Simulation summary

hexagonal Fe6 Ge2 P1 (space group P-62m, hexagonal), neutral vacancy on the Fe sublattice (VFe) (13-fold site), 27-atom simulation cell by HSE06 hybrid DFT → density of states within about 0.4 eV of the Fermi level 0.348 states/eV per atom, spin polarisation near the Fermi level -8.01 %, net spin moment of the cell 39.87 μB, largest spin moment on one atom 2.981 μB
hexagonal RuBr3 (ruthenium bromide) (space group P6_3/mcm, hexagonal) by rVV10 → density of states within about 0.4 eV of the Fermi level 0.766 states/eV per atom
orthorhombic Ti-Pt compound TiPt2(010) surface (space group Immm, orthorhombic), 9.4 Å thick layer by HSE06 hybrid DFT → computed band gap 0.00 eV
InBi (space group P63mc), Sn substituting for Bi, 1 in 18 by GGA-PBEsol → substitution energy 0.16 eV
hexagonal Hf2Co3Ge (hafnium cobalt germanide) (space group P6_3/mmc, hexagonal), (10-10) slab, 8.6 Å thick layer by HSE06 hybrid DFT → work function 3.99 eV
orthorhombic Ir-Sn compound IrSn4(010) surface (space group Ccce, orthorhombic), 11.5 Å thick layer by vdW-DF-cx → density of states within about 0.2 eV of the Fermi level 0.474 states/eV per atom
VIrGa (space group P-62m), (10-10) surface, 18.6 Å film by EV93 → work function 4.03 eV
CrB-type NbB (space group Cmcm, orthorhombic) by DFT-LDA → density of states within about 0.4 eV of the Fermi level 0.246 states/eV per atom
monoclinic Pd2 S3 Se1(100) surface (space group P2_1, monoclinic), 11.5 Å thick layer by GGA-PBEsol → work function 4.65 eV
trigonal Rb2LiTiCl6 (rubidium lithium titanium chloride) (space group P-3m1, trigonal) by r2SCAN meta-GGA (remark: doubtful: the cells may differ in a second way, such as a distortion that only some of them made, so their differences needn't come from the stated change) → computed band gap 0.58 eV
orthorhombic Mn-Ni compound MnNi5(010) surface (space group Cmmm, orthorhombic), 5.2 Å thick layer by HSEsol (remark: doubtful: it includes the strain energy of another functional's geometry) → surface energy 2.32 J/m²
orthorhombic Y-Zn-Al compound Y3Zn2Al3 (space group Cmcm, orthorhombic), neutral Al on the Zn site (AlZn), 48-atom simulation cell by r2SCAN meta-GGA → density of states within about 0.4 eV of the Fermi level 0.628 states/eV per atom